Simulation summary

r2SCAN+rVV10 gives monolayer InSe on a polar monolayer of α-In2Se3-type Ga2Te3 (1×1 on 1×1 cells, the polar layer strained to fit) (remark: not checked against measurements) a biaxial strain of the α-In2Se3-type Ga2Te3 layer of -2.15 %, a magnitude of the electrostatic potential step across a lone α-In2Se3-type Ga2Te3 layer on this lattice of 0.921 V and an InSe layer biaxial strain of 0.00 %.